When BaCaWO3F4 (space group Cc) is calculated with DFT-r2SCAN (remark: doubtful: it includes the strain energy of another functional's geometry), the ΔEf is -3.40 eV per atom. We ran DFT-PBEsol on the (110) surface of NbTa8 (space group I4/mmm, no. 139) (film thickness 13.9 Å) and found that its work function Φ is 4.81 eV. We ran DFT-r2SCAN on the (001) surface of SnAuPt4 (space group P2_1/m, no. 11) (film thickness 6.9 Å) and found that its DOS within ~0.2 eV of EF is 0.886 states/eV per atom. When SrBa5S6 (space group C2/m, no. 12) is calculated with SevenNet-0 (machine-learned potential), the volume per atom is 32.6 A^3/atom.